Calculations on the gas-phase reaction TiCl3(OSiH3) → TiCl3 + OSiH3 with r2SCAN-D4//PBE0-D3(BJ) (remark: not checked against measurements) yield a bond dissociation enthalpy at 298 K of 465.1 kJ/mol.
With r2SCAN+rVV10, we obtain for Pca2₁ HfO2 with Y on 6.25% and Nb on 6.25% of the cation sites (stress-free, one Hf28Y2Nb2O64 SQS, monodomain, 1 = long axis, 3 = polarization direction with fluorite as the nonpolar reference) (remark: not checked against measurements) an elastic constant C11 of 391 GPa, an elastic constant C22 of 406 GPa, an elastic constant C33 of 393 GPa, an elastic constant C23 of 131 GPa, an elastic constant C13 of 115 GPa and an elastic constant C12 of 151 GPa.
With r²SCAN, we obtain for hcp Ru (10-12)[1-210] symmetric tilt grain boundary containing Cu (solute coverage of one atom per 0.69 nm²) (remark: only its sign was checked against measurements) a Rice-Wang change in the work of separation per solute atom (negative if embrittling) (solute at its most stable site on either fracture surface) of -0.72 eV and a change in the work of separation per area (solute at its most stable site on either fracture surface) of -0.17 J/m².
With ωB97M-V//ωB97X-D3(BJ), we obtain for gaseous ScCl3(AsH3) (name: (arsine)trichloroscandium) a change in the cation's energy on relaxing from the neutral's geometry of -1.22 eV and a change in the anion's energy on relaxing from the neutral's geometry of -0.71 eV.
Calculations on a near-interface O vacancy in interface model 2 of SiO2 on Si(001) (1.4 Å into the Si from interface 1, total charge 0, reaction: Si-Si + HF → Si-F + H-Si) with r2SCAN + harmonic transition-state theory (remark: one path at one site in one model; may include a change elsewhere in the stack; only H's modes are counted; no tunnelling; not checked against measurements) yield a kinetic isotope effect on the forward rate, hydrogen over deuterium (at 125 °C) of 5.0, a kinetic isotope effect on the forward rate, hydrogen over deuterium (at 400 °C) of 2.7, a kinetic isotope effect on the reverse rate, hydrogen over deuterium (at 125 °C) of 2.5 and a kinetic isotope effect on the reverse rate, hydrogen over deuterium (at 400 °C) of 1.9.
With harmonic transition-state theory on rev-vdW-DF2, we obtain for the elementary step *BI → *B + *I on Mo(110) (remark: this method missed its lab check on barriers; no saddle was found on the path) a log10 of the backward rate constant in s⁻¹ (300 °C, per site at unit coverages) of 4.8.
Calculations on gaseous ReO2Me⁺ (doublet, cation of: methyldioxorhenium) with ωB97X-D3(BJ) yield a Hirshfeld charge on the Re atom of 1.08 e, a Hirshfeld charge on each O atom of -0.13 e, a Hirshfeld charge on the methyl ligand of 0.18 e, a Hirshfeld spin population on the Re atom of 0.86, a Hirshfeld spin population on each O atom of 0.06 and a Hirshfeld spin population on the methyl ligand of 0.02.
With transition-state theory on optB88-vdW//r2SCAN+rVV10, we obtain for the reaction O-[C3H9Si]* + Mo(NMe2)4 → O-Mo(NMe2)3* + [C3H9Si]NMe2 (Mo(NMe2)4 = tetrakis(dimethylamido)molybdenum) at a full inhibitor layer of (dimethylamino)trimethylsilane (bound by SiMe3(NMe2) + H* → SiC3H9* + C2H7N; 2.7 per nm²), less one molecule per cell, on a-Al2O3 with an OH site density of 7.2 sites/nm² (10 Pa gas pressure, 1.11 nm² cell) (remark: not checked against measurements; an unconfirmed saddle; one patch of a glass that a learned potential made; the separated products may be too high; the slab has a lower form; with estimated vibrations) a log10 of the net rate per site in s⁻¹, ignoring competing reactions (150 °C) of -15.3, a log10 of the net rate per site in s⁻¹, ignoring competing reactions (250 °C) of -13.3 and a log10 of the net rate per site in s⁻¹, ignoring competing reactions (350 °C) of -11.9.
With PBE0-D3(BJ), we obtain for the gas-phase reaction AsH3 + H2O → AsH2(OH) + H2 (remark: not checked against measurements; the barrier from the reactants' complex may be much higher) an activation enthalpy at 298 K (one step, from separated reactants) of 232.7 kJ/mol and an activation entropy at 298 K and 1 bar (one step, from separated reactants) of -133 J/(mol K).
With rev-vdW-DF2//r2SCAN+rVV10, we obtain for the reaction O-H* + MoOF4 → O-MoOF3* + HF at a full inhibitor layer of (dimethylamino)trimethylsilane (bound by SiMe3(NMe2) + H* → SiC3H9* + C2H7N; 2.8 per nm²) on a-SiO2 with an OH site density of 4.1 sites/nm² (surface cell area 1.45 nm²) (remark: not checked against measurements; one patch of a glass that a learned potential made; the slab has a lower form) a reaction energy (from the separated reactants to the adsorbed products) of 0.40 eV and a reaction energy (from the separated reactants to the separated products) of 0.39 eV.
Calculations on the reaction Si-H* + Hf(MeCp)2Me2 → Si-Hf(MeCp)2Me* + CH4 (Hf(MeCp)2Me2 = dimethylbis(methylcyclopentadienyl)hafnium) on Si(100)-(2×1):H with one H per dimer atom (surface cell area 1.18 nm²) with optB88-vdW//r2SCAN+rVV10 (remark: not checked against measurements) yield a reaction energy (from the separated reactants to the adsorbed products) of -1.48 eV, a reaction energy (from the separated reactants to the separated products) of -1.22 eV and a desorption energy of the gaseous product of 0.26 eV.
With LAK on r2SCAN geometries, we obtain for a Zn atom (bonded to 4 O; 3.82 Å from the defect) at an O vacancy (charge +2; the missing O was bonded to 2 In and 2 Zn; nearest metals Zn at 2.3 Å, In at 2.4 Å, Zn at 2.5 Å, In at 2.6 Å and Zn at 3.0 Å) in amorphous phase of In-Ga-Zn-O with 5:1:6 cation stoichiometry (remark: such values missed their lab check; a learned potential made the glass) a quadrupole coupling C_Q of ⁶⁷Zn of 13.3 MHz.
Calculations on NiSi2P3 in Imm2 (r2SCAN structure, axes a < c < b) with LAK yield a product ρλ of resistivity and mean free path (constant mean free path, along a) of 18.3 ×10⁻¹⁶ Ω m², a product ρλ of resistivity and mean free path (constant mean free path, along b) of 78.2 ×10⁻¹⁶ Ω m², a product ρλ of resistivity and mean free path (constant mean free path, along c) of 79.5 ×10⁻¹⁶ Ω m² and a product ρλ of resistivity and mean free path (constant mean free path, from the conductivity's mean over directions) of 37.5 ×10⁻¹⁶ Ω m².
With DD-PBE0, we obtain for one added water molecule (whole or as two hydroxyls) in amorphous Ga-Zn oxide (Ga:Zn = 2:1) (at a site beside a void where it rests at charge 0 as two hydroxyls, with O bonded to Ga at 1.87 Å, Zn at 2.12 Å, and O bonded to Ga at 1.92 Å, Zn at 2.05 Å, Zn at 2.16 Å) (remark: a learned potential made the glass; not checked against measurements, and a related check on crystals missed; one site in one model; includes a lasting rearrangement of the glass) an energy as two hydroxyls less that as the whole molecule of -0.28 eV.
With HSE06, we obtain for an As-on-N substitution in ordered Ga0.125Al0.875N in #8 (ordered alloy structure, 2a position with a local environment of 3 Al and 1 Ga, site–neighbour distances averaging 1.91 Å) (remark: the host's gap may be too narrow) a transition level above valence band (+1/0) of 1.19 eV and a transition level below conduction band (+1/0) of 4.03 eV.
Calculations on an N atom (bonded to 5 Ta at 2.07 to 2.34 Å; 2.3 Å from the defect's centre; 4.0 Å into the electrode from the electrode's outer plane) at interstitial O (3.3 Å into the electrode from the electrode's outer plane) in a stack of amorphous Al2O3 capacitor with TaN(001) electrodes and 4.8 excess O atoms per nm² with PBEsol ΔSCF on r2SCAN geometries (remark: atoms' shifts narrowly missed their lab check; one small model of the interface; the stack has a lower, rebuilt form; includes a wider rearrangement of the stack) yield a core-level N 1s binding energy (from the Fermi level, calibrated to one measured line) of 397.41 eV, a core-level N 1s binding-energy shift (relative to the mean line inside the electrode without the defect) of -1.01 eV, an initial-state part of the N 1s shift (relative to the mean line inside the electrode without the defect) of -0.97 eV and a final-state (screening) part of the N 1s shift (relative to the mean line inside the electrode without the defect) of -0.04 eV.
Calculations on an N atom (bonded to 3 Si at 1.73 to 1.86 Å; 3.0 Å from the defect's centre; 3.9 Å into the amorphous Si3N4 from the interface at the N face (000-1) of Al0.25Ga0.75N) at an N vacancy (charge +2; spin moment 1 μB; 1.8 Å into the amorphous Si3N4 from the interface at the N face (000-1) of Al0.25Ga0.75N) in a stack of Si3N4 on the polar planes of Al0.25Ga0.75N with r2SCAN ΔSCF on HSE06 geometries (remark: atoms' shifts narrowly missed their lab check; one small model of the interface; the mean of any spin-split line; includes this model's interface dipole) yield a core-level N 1s binding-energy shift (relative to the mean line inside the Al0.25Ga0.75N without the defect) of 1.24 eV.
Calculations on gas-phase La⁻ loss from La(OH)⁻ with OH as the neutral fragment with ωB97M-V//ωB97X-D3(BJ) (remark: not checked against measurements; an atom's spin-orbit lowering may be too small) yield a dissociation energy at 0 K of 5.51 eV.
With r2SCAN+rVV10, we obtain for wurtzite AlN with 4.17% Ca and 4.17% Sn on the cation sublattice (zero external stress, random alloy modelled by one Al44Ca2Sn2N48 SQS) an effective coordination number of Al of 4.0, a mean bond length of Al of 1.896 Å, an effective coordination number of Ca of 4.0, a mean bond length of Ca of 2.223 Å, an effective coordination number of Sn of 4.0 and a mean bond length of Sn of 2.043 Å.
With HSE06, we obtain for interstitial O near the interface of amorphous Al2O3 on amorphous InGa3Zn2O8 (6.4 Å into the amorphous InGa3Zn2O8 from interface 2, bonded to 1 O at charge +2, bonded to 1 Ga + 2 In + 1 Zn at charge -2) (remark: one site in one model; the defect moves or rebonds away from this site; this method missed its lab check; includes rebonding) a mass-weighted displacement ΔQ between the charge states (0/-2) of 15.0 amu^½ Å.
With HSE06-D3(BJ)//r2SCAN+rVV10, we obtain for tricarbonyl(trimethylenemethane)ruthenium adsorbed on a full inhibitor layer of acetic acid (bound by AcOH + OH* → C2H3O2* + H2O; 3.9 per nm²) on a-Ta2O5 with an OH site density of 4.7 sites/nm² (surface cell area 1.27 nm²) (remark: not checked against measurements; one patch of a glass that a learned potential made; the slab has a lower form) a molecular adsorption energy (negative if bound) of -0.89 eV.
With CCSD(T)//ωB97X-D3(BJ), we obtain for the reaction ReO3F(g) → ReO3(g) + F(g) (remark: not checked against measurements; some of this molecule's thresholds have a large triples correction) a bond dissociation energy at 0 K of 5.38 eV.
Calculations on the decomposition of Mo(PF3)5* to Mo(PF3)4* + PF3* on the Si-terminated (10-11) facet of hexagonal-phase MoSi2 with harmonic transition-state theory on optB88-vdW//rev-vdW-DF2 (remark: the same calculation in rev-vdW-DF2 missed its lab check on barriers) yield a log10 of the forward rate constant in s⁻¹ (200 °C) of 6.0, a log10 of the forward rate constant in s⁻¹ (300 °C) of 7.3, a log10 of the forward rate constant in s⁻¹ (400 °C) of 8.3 and a log10 of the backward rate constant in s⁻¹ (300 °C, per site at unit coverages) of 3.9.
Calculations on an O atom (bonded to 2 In and 1 Ga; 3.61 Å from the defect) at an O vacancy (charge +2; the missing O was bonded to 2 In and 1 Zn; nearest metals In at 2.2 Å, Ga at 2.4 Å, Zn at 2.7 Å, Ga at 3.0 Å and In at 3.0 Å) in InGaZnO4 in the amorphous state with r²SCAN (remark: such values missed their lab check; a learned potential made the glass; the sign means little, as η is near 1) yield a quadrupole coupling C_Q of ¹⁷O of 4.10 MHz and a field-gradient asymmetry η of 0.94.
Calculations on interstitial H near the interfaces of the Hf0.5Zr0.5O2/SiO2 stack on Si(001) (1.5 Å into the amorphous Hf0.5Zr0.5O2 from interface 3, the second interface of SiO2 with Hf0.5Zr0.5O2, bonded to 1 O at charge +1, bonded to 1 Hf at charge -1) with HSE06 (remark: one site in one model; this method missed its lab check; includes rebonding) yield a mass-weighted displacement ΔQ between the charge states (+1/-1) of 13.2 amu^½ Å.
With ωB97X-D3(BJ), we obtain for gaseous Co(SiCl3)(CO)3⁻ (doublet, anion of: tricarbonyl(trichlorosilyl)cobalt) a Co-Si distance of 2.209 Å, a Co-C distance (center to ligand) of 1.781 Å, a C-Co-C angle of 120 degrees and a C-Co-Si angle of 93 degrees.
Calculations on the gas-phase dissociative ionization e⁻ + CHF2 → CHF + F⁺ + 2 e⁻ with CCSD(T)//ωB97X-D3(BJ) (remark: not checked against measurements) yield a thermochemical threshold energy at 0 K of 22.08 eV.
Calculations on the gas-phase formation of Pt(SiH3)(CH3)(CO)2 and CH4 from Pt(CH3)2(CO)2 and SiH4 by silylation with PW6B95-D3(BJ)//ωB97X-D3(BJ) (remark: not checked against measurements) yield a transition-state enthalpy at 298 K (relative to the separated reactants, singlet path, step 2 of 2) of 101.5 kJ/mol.
Calculations on a Si atom (bonded to 3 N at 1.69 to 1.73 Å and 1 O at 1.76 Å; 0.2 Å into the amorphous Si3N4 from the interface) in a stack of non-crystalline Al2O3 layer over a non-crystalline Si3N4 underlayer with HSE06 (remark: one small model of the interface) yield an intrinsic-atomic-orbital (IAO) charge of Si (ground state) of 1.57 e.
Calculations on a single F atom inserted into amorphous TaN (in one cell, at the highest saddle of the easiest endless path, with nearby atoms Ta 2.07, N 2.21, N 2.22, N 2.22, Ta 2.22 Å away, without zero-point energy) with PBEsol on rescaled r2SCAN geometries (remark: not checked against measurements; an unconverged hop may be higher; for H in metallic glasses such barriers are mostly above the measured ones; a learned potential made the glass) yield an activation energy of permeation (per atom, from F2 gas) of -0.91 eV and an activation energy of diffusion of 2.66 eV.
With LAK on r2SCAN geometries, we obtain for an O atom (bonded to 3 In at 2.03 to 2.17 Å) in amorphous phase of In-Ga-Zn-O with 5:1:3 cation stoichiometry (sample 4, generated by quenching, no defect introduced) (remark: such values missed their lab check; a learned potential made the glass) a quadrupole coupling C_Q of ¹⁷O of 4.17 MHz.
With rev-vdW-DF2, we obtain for the reaction SiCl* → Cl* + Si* on Si-terminated MnP-type RhSi(011) (axes b < a < c) (remark: not checked against measurements) a reaction energy (each species adsorbed separately) of -0.34 eV.